Calculated properties

formula  symmetry  case  method  remark  result
gaseous MoCp(OMe)  -  name: (cyclopentadienyl)(methoxo)molybdenum  G0W0@ωB97X-D3(BJ)//ωB97X-D3(BJ)  not checked against measurements  negative of the energy of occupied level 1 relative to vacuum, counted from the highest, degenerate levels grouped 5.9 eV; negative of the energy of occupied level 2 relative to vacuum, counted from the highest, degenerate levels grouped 6.7 eV; negative of the energy of occupied level 3 relative to vacuum, counted from the highest, degenerate levels grouped 6.8 eV; negative of the energy of occupied level 4 relative to vacuum, counted from the highest, degenerate levels grouped 7.1 eV; negative of the energy of occupied level 5 relative to vacuum, counted from the highest, degenerate levels grouped 9.3 eV; negative of the energy of occupied level 6 relative to vacuum, counted from the highest, degenerate levels grouped 10.8 eV
In-Ga-O in the amorphous phase (In:Ga at. ratio 1:2)  -  O atom (bonded to 1 In and 2 Ga; to 2 In and 2 Ga without the defect; 2.51 Å from the defect) at an O vacancy (charge +2; the missing O was bonded to 1 In and 2 Ga; nearest metals Ga at 2.4 Å, In at 2.5 Å, Ga at 2.5 Å, In at 3.1 Å and Ga at 3.6 Å)  HSE06 on r2SCAN geometries  such values missed their lab check; a learned potential made the glass; includes a lasting rearrangement of the glass  oxygen-17 quadrupolar coupling C_Q 5.56 MHz
In-Ga-O in the amorphous phase (In:Ga at. ratio 1:1)  -  O atom (bonded to 2 In and 1 Ga; 2.77 Å from the defect) at an O vacancy holding one H (charge +1; as H on metal; the missing O was bonded to 1 In and 2 Ga; nearest metals Ga at 1.6 Å, In at 2.1 Å, Ga at 2.1 Å, In at 3.5 Å and Ga at 3.7 Å)  HSE06 on r2SCAN geometries  such values missed their lab check; a learned potential made the glass  oxygen-17 quadrupolar coupling C_Q 5.90 MHz
amorphous In-Ga oxide (In:Ga = 2:1)  -  O atom (bonded to 1 In and 2 Ga; 2.53 Å from the defect) at interstitial H (charge -1; as H on metal; nearest metals Ga at 1.6 Å, In at 2.5 Å, In at 2.8 Å, In at 3.0 Å and Ga at 3.2 Å)  LAK on r2SCAN geometries  such values missed their lab check; a learned potential made the glass; usually not the lowest form at this charge; the sign means little, as η is near 1  oxygen-17 quadrupolar coupling C_Q -5.10 MHz
amorphous HfF4  -  ligand transfer F* + HI → I* + HF, which hands I to a top Hf atom (originally bonded to 6 F), 1.39 nm² cell  rev-vdW-DF2//r2SCAN+rVV10  r2SCAN+rVV10 missed its lab check on barriers; one site of one small amorphous model  E_a from the adsorbed state 0.57 eV; transition-state energy relative to the separated reactants 0.22 eV; reverse barrier from the adsorbed products 0.16 eV; overall energy barrier, desorption included (largest energy rise from any state to any later state) 0.71 eV
amorphous In-Zn oxide (In:Zn = 1:3)  -  In atom (bonded to 5 O; 3.48 Å from the defect) at an O vacancy holding one H (charge -1; as H on metal; the missing O was bonded to 1 In and 3 Zn; nearest metals Zn at 1.5 Å, Zn at 1.9 Å, In at 2.2 Å, Zn at 2.7 Å and Zn at 2.9 Å)  LAK on r2SCAN geometries  such values missed their lab check, which had only other elements; a learned potential made the glass; it may ionize in a larger cell; metals trap two of the electrons, and in HSE06 such forms are almost never as stable as charge +1  ¹¹⁵In NMR quadrupolar coupling parameter C_Q 150 MHz
Ga-O bond breaking by HF(aq) plus H3O⁺(aq) in Ga2O3 modeled as a GaCl2(H2O)-OGa(OH)2(H2O) cluster  -  3 further explicit waters, etchant at 1 mol/L, its parts already together, a path on which the metal first binds the new group  PBE0-D3(BJ)/SMD//B3LYP-D4  this method missed its lab check; no saddle was found, so a constrained structure stands in for it; includes the metal's uptake of water; the metal may hold too few waters; forms with a further bridge, which can be much lower, were left out  ΔG of TS2 vs. separated reactants (Ga–O cleavage, 25 °C) -10.6 kJ mol⁻¹
conversion of 5 TiCl4 and 13 SiH3CH3 gas molecules into one formula unit of solid Ti5Si3 plus 10 SiCl2, 13 H2 and 13 CH4 in the gas phase  -  -  optB88-vdW//rev-vdW-DF2  this method missed its lab check, putting depositions too far uphill  electronic energy change of the reaction, ΔE 13.37 eV; reaction free energy ΔG(T = 200 °C, p_i = 1 bar for each gas) 2.83 eV; reaction free energy ΔG(T = 300 °C, p_i = 1 bar for each gas) 0.71 eV; reaction free energy ΔG(T = 400 °C, p_i = 1 bar for each gas) -1.42 eV
SiH3CH3* → CH3* + SiH3* on CH2CHCH2-precovered (3.4 nm⁻²) Co/Si-terminated CoSi(100)  -  1.17 nm² cell  optB88-vdW//rev-vdW-DF2  the same calculation in rev-vdW-DF2 missed its lab check on clean surfaces' barriers; the layer rearranges into a higher form than its reference, and a lower one may exist; the clean surface's value is doubtful  TS energy shift, covered minus clean surface, gas-referenced 0.80 eV
osmium  P63/mmc  F–vacancy complex  DFT (r2SCAN)  not checked against measurements  base-10 logarithm of the number of vacancies per host atom needed to bind half of the fluorine atoms at 100 °C -72.6; base-10 logarithm of the number of vacancies per host atom needed to bind half of the fluorine atoms at 400 °C -40.6; base-10 logarithm of the number of vacancies per host atom needed to bind half of the fluorine atoms at 800 °C -25.7
2H-WS2  P63/mmc  C on S's site next to N on S's site, 2H polytype, at the measured lattice, charge -1, C3v symmetry, local vibrational mode: the 3rd highest of 4, 2-fold degenerate  DFT (PBEsol)  -  harmonic wavenumber ν̃ 653 cm⁻¹
a Si dangling bond (backed by two O and one Si) near the interface of SiO2 on Si(111)  -  1.4 Å into the amorphous SiO2 from interface 1, total charge 0, reaction: Si• + HCl → Si-Cl + H  DFT (r2SCAN)  one path at one site in one model; the released atom ends up bonded, not free; more than one step, with one saddle converged; not checked against measurements  apparent reaction barrier measured from the isolated neutral dangling bond and gaseous HCl 0.48 eV
4H polytype of SiC (P6₃mc) with beryllium substituted for 2.78% of its carbon atoms (1.3×10²¹ dopants per cm³)  -  periodic array of neutral dopants, site beside 4 Si (quasi-cubic), at the undoped r2SCAN lattice, site symmetry 3m, no spin-orbit coupling  HSE06 on r2SCAN geometries  not checked against measurements  calculated band gap E_g of the undoped host 3.137 eV
gaseous CoCl2(OH)  -  name: dichloro(hydroxo)cobalt  G0W0@ωB97X-D3(BJ)//ωB97X-D3(BJ)  not checked against measurements  negative of the energy of occupied level 13 relative to vacuum, counted from the highest, degenerate levels grouped 13.6 eV; negative of the energy of occupied level 14 relative to vacuum, counted from the highest, degenerate levels grouped 13.9 eV; negative of the energy of occupied level 15 relative to vacuum, counted from the highest, degenerate levels grouped 14.0 eV; negative of the energy of occupied level 16 relative to vacuum, counted from the highest, degenerate levels grouped 15.2 eV; negative of the energy of occupied level 17 relative to vacuum, counted from the highest, degenerate levels grouped 16.2 eV; negative of the energy of occupied level 18 relative to vacuum, counted from the highest, degenerate levels grouped 16.3 eV
In-Zn-O in the amorphous phase (In:Zn at. ratio 1:2)  -  O atom (bonded to 3 In; 3.70 Å from the defect) at an O vacancy (charge 0; the missing O was bonded to 2 In and 2 Zn; nearest metals In at 1.8 Å, Zn at 1.8 Å, Zn at 2.5 Å, In at 2.7 Å and Zn at 3.1 Å)  LAK on r2SCAN geometries  such values missed their lab check; a learned potential made the glass  oxygen-17 quadrupolar coupling C_Q 3.39 MHz
HfO2 on InGaZn4O7 (both amorphous)  -  O atom (bonded to 1 H at 0.99 Å, 1 Zn at 2.01 Å and 1 In at 2.10 Å; bonded to the added H; 5.0 Å into the amorphous InGaZn4O7 from the interface) at Hf on Zn's site with added H (charge +3; 3.5 Å into the amorphous InGaZn4O7 from the interface) in a stack  hybrid DFT (HSE06)  one small model of the interface; includes a wider rearrangement of the stack  ground-state intrinsic atomic orbital (IAO) charge on the oxygen atom -0.95 e
Ga-Zn-O in the amorphous phase (Ga:Zn at. ratio 1:5)  -  O atom (bonded to 1 Ga and 3 Zn; 3.53 Å from the defect) at an O vacancy with one H 2.3 Å away (charge -1; as H on metal; the missing O was bonded to 1 Ga and 3 Zn; the metals nearest to the vacant site are Zn at 1.3 Å, Ga at 1.5 Å, Zn at 2.0 Å, Zn at 2.4 Å and Zn at 3.5 Å)  LAK on r2SCAN geometries  such values missed their lab check; a learned potential made the glass; metals trap two of the electrons, and in HSE06 such forms are almost never as stable as charge +1  oxygen-17 quadrupolar coupling C_Q 1.76 MHz
W(110), with half a layer of O in threefold hollows (2×1)  -  C atom (in C2H6In; bonded to 3 H and In; one of 2 alike) of the adsorbed product of the step InMe3 → InMe2* + Me*, coverage 0.88 per nm²  r2SCAN+rVV10  the product may have lower forms  C-H bond distance 1.09 Å; C-In bond distance 2.18 Å; vertical position with respect to the top non-H surface atom prior to adsorption 2.5 Å
(101)-oriented alpha-cristobalite SiO2 with 4.9 Q3 Si-OH surface sites per nm²  -  band of the bend of CH bonded to two C and Ir (the 4th highest in wavenumber of 5 such; 2 modes per cell) at the reacting site after the step O-H* + Ir(MeCp)(chd) → O-Ir(chd)* + MeCpH (chd = 1,3-cyclohexadiene), 1.6 nm² cell  r2SCAN+rVV10  such values missed their lab check in r2SCAN+rVV10; the product may have lower forms  intensity-weighted centroid of the harmonic frequencies 895 cm⁻¹; harmonic wavenumber ν̃ of the deuterated analogue (D instead of H) 697 cm⁻¹
CH3CH2I* → C2H5* + I* on acac-precovered Ru(0001) (2.5 acac/nm²)  -  1.59 nm² cell, acac: acetylacetonate  optB88-vdW//rev-vdW-DF2  not checked against measurements  reaction energy with each species adsorbed separately -1.07 eV
gaseous IrCl2Br2  -  name: dibromodichloroiridium  G0W0@ωB97X-D3(BJ)//ωB97X-D3(BJ)  not checked against measurements; a ground state's spin is unsure  negative of the energy of occupied level 19 relative to vacuum, counted from the highest, degenerate levels grouped 14.8 eV; negative of the energy of occupied level 20 relative to vacuum, counted from the highest, degenerate levels grouped 15.2 eV; negative of the energy of occupied level 21 relative to vacuum, counted from the highest, degenerate levels grouped 24.7 eV; negative of the energy of occupied level 22 relative to vacuum, counted from the highest, degenerate levels grouped 24.9 eV; negative of the energy of occupied level 23 relative to vacuum, counted from the highest, degenerate levels grouped 25.4 eV
reaction SiH4* + I* → SiH3* + HI* on Mo(321) precovered with 6.3 I per nm²  -  1.11 nm² cell  RPBE//rev-vdW-DF2  not checked against measurements; an adsorbed state may be short-lived; it may split as it lands  reaction energy with each species adsorbed separately 0.81 eV
Co2Si  Pnma  randomly placed interstitial O atoms, 3.1 per 100 lattice sites, begun with parallel moments  r2SCAN on PBEsol geometries  any ferromagnetism of this host is weak, and may not be real; this functional tends to overestimate metals' moments  electronic density of states at the Fermi energy, N(E_F) 0.50 states/(eV atom)
S-decorated V_O near the interface between the (100) face of orthorhombic Hf0.5Zr0.5O2 and amorphous SiO2  -  0.7 Å into the orthorhombic Hf0.5Zr0.5O2 from interface 1  HISS  one site in one model; a lower state of another sort isn't counted; the defect moves or rebonds away from this site; includes a wider rearrangement of the stack; not checked against measurements  binding energy (positive if bound) relative to a free S atom (Fermi level at the VBM of orthorhombic Hf0.5Zr0.5O2) 11.06 eV
Co(CO) adsorbed on the mixed aluminum/cobalt-terminated (110) face of CoAl already covered with 5.5 AlCl species per square nanometer  -  0.91 nm² cell  rev-vdW-DF2  this method missed its lab check on clean surfaces  formation energy w.r.t. Co(s) + CH4(g) + H2O(g) + H2(g) 1.20 eV; change in adsorbate binding energy from the clean surface (positive = weakened, negative = strengthened) -0.74 eV
gallium(III) phosphide  -  Mo(Ga) defect, in its lowest form at each charge  DFT (r2SCAN)  not checked against measurements  defect relaxation volume in charge state -1 at E_F = E_VBM 0.9 Å³; relaxation volume ΔV_rel of the -1 charge state, Fermi energy at the conduction band edge 3.9 Å³; biaxial strain coefficient of the formation energy ((001) plane, tensile strain positive) in charge state -1, Fermi energy at the valence-band maximum -6 meV/%; rate of change of formation energy with axial tensile strain, stress applied along [110] only, charge -1, electron chemical potential at the valence band maximum -3 meV/%
2×1-reconstructed silicon (001) surface passivated with hydrogen  -  reaction Si(SiH3)4(g) + H* → Si(SiH3)3* + SiH4(g) (exchange with a surface group; the two bonds swap partners) at a surface Si atom, 2.36 nm² cell  r2SCAN+rVV10  -  ZPVE correction to ΔE‡ referenced to the adsorbed reactants -0.03 eV; ZPE correction to the TS energy (relative to separated reactants) -0.02 eV; ΔZPE of adsorption prior to reaction 0.01 eV; zero-point energy correction to the reaction energy (separated reactants to separated products) -0.03 eV
lateral Mo transport along the coincidence interface of the (111) face of Ir with the Si-terminated (111) face of 3C-SiC  -  matched at 4:3 surface cells, rotated by 30°, SiC strained by 1.9% and 1.9%  RPBE  the same calculation in r2SCAN missed its lab check; an idealized interface  E_a along [-101], with any defect formation energy included 3.96 eV; E_a along [1-21], with any defect formation energy included 3.96 eV; minimum activation energy over directions, referenced to bulk diffusion -0.42 eV; Q_gb − Q_v + E_seg (minimum over directions, E_seg < 0 for segregation) -0.47 eV
anatase titania  I41/amd  Cr(Ti) defect, charge +1, spin 1/2, about Cs symmetry, nucleus: O with 1 Cr at 1.63 Å and 2 Ti at 2.24 to 2.35 Å, 1.63 Å from the atom with the most spin  hybrid DFT (HSE06)  -  isotropic hyperfine parameter a for ¹⁷O 14.8 MHz; anisotropic part b of the ¹⁷O hyperfine interaction (A∥ = a_iso + 2b) 13.6 MHz; ¹⁷O C_Q 2.34 MHz; quadrupole asymmetry parameter 0.23; Voronoi spin population of the atom -0.185 electrons; l = 0 projected spin population in the atom's PAW sphere -0.003 electrons
Ti  P63/mmc  interstitial He, another low site, He next to 4 Ti, 1.65 Å from the nearest ideal Ti site  DFT (r2SCAN)  rough, from a coarse k-mesh  defect relaxation volume 7.6 Å³
corundum (aluminum oxide)  -  P(i) defect, charge -1, no free-carrier scattering, averaged over directions  r2SCAN + T-matrix and Boltzmann transport  this method missed its lab check on dopants that give free carriers; the defect's scattering is probably a little low  n_defect for a 10% reduction in κ_L at 300 K 1.3e+19 per cm³; n_defect for a 50% reduction in κ_L at 300 K 2e+20 per cm³
beta-silicon carbide  -  (C(Si)–C(Si)) defect complex, in its lowest form at each charge  DD-r2SCAN  not checked against measurements  defect relaxation volume in charge state +2 at E_F = E_VBM -14.6 Å³; relaxation volume ΔV_rel of the +2 charge state, Fermi energy at the conduction band edge -15.2 Å³; lowest (most negative or least positive) strain derivative of the formation energy among defect orientations, (001) biaxial tension, charge state +2, Fermi level at the valence band maximum 271 meV/%; biaxial strain coefficient of the defect formation energy ((001) plane, tensile positive), highest value over all orientations, charge state +2, Fermi energy at the valence-band edge 323 meV/%; minimum ∂E_form/∂ε over orientations, uniaxial tension along [110] with lateral relaxation, charge state +2, Fermi level at E_v 69 meV/%; max. dE_f/dε over orientations (uniaxial stress ∥ [110], tensile ε > 0, q = +2, E_F = E_VBM) 219 meV/%